Simulation summary

When TiV<sub>3</sub>Rh<sub>2</sub>Pt<sub>2</sub> in Fmmm is calculated with r²SCAN, the mean distance from Ti to its 12 nearest neighbours is 2.705 Å. We ran PBEsol on TiNi<sub>2</sub>Al<sub>9</sub> in P-1 and found that its mean distance from Ti to its 12 nearest neighbours is 2.769 Å. We ran r²SCAN on YTiB4 in Pmmm (1 + 1 superlattice) and found that its mean distance from Ti to its 12 nearest neighbours is 2.503 Å.